Within HSE, Ir on the Ta site (IrTa) in B-Ta2O5 is found to have a dNN(Ir–O) at q = -2 of 1.95 Å and an off-center displacement of Ir (charge state -2) of 0.20 Å. Within HSE, Ir on the Y site (IrY) in C-type Y2O3 (on the 8a site with 6 O neighbours at a mean 2.28 Å) is found to have a dNN(Ir–O) at q = +3 of 1.94 Å, an off-center displacement of Ir (charge state +3) of 0.00 Å, a dNN(Ir–O) at q = +2 of 2.00 Å, an off-center displacement of Ir (charge state +2) of 0.00 Å, a dNN(Ir–O) at q = +1 of 2.04 Å and an off-center displacement of Ir (charge state +1) of 0.00 Å. Ir on the Si site (IrSi) in alpha-quartz SiO2 (P3221) was studied in HSE, where its dNN(Ir–O) at q = +2 equals 1.78 Å, its off-center displacement of Ir (charge state +2) equals 0.07 Å, its dNN(Ir–O) at q = +1 equals 1.78 Å, its off-center displacement of Ir (charge state +1) equals 0.21 Å, its dNN(Ir–O) at q = 0 equals 1.89 Å and its off-center displacement of Ir (charge state 0) equals 0.01 Å.